Simulation summary

When BaCa2NBi (P4/mmm, no. 123) is calculated with DFT-PBEsol (remark: doubtful: the cell and its end members may not have kept one structure), the formation energy referenced to the Pm-3m phases of Ba3NBi and Ca3NBi is 86.27 meV per atom.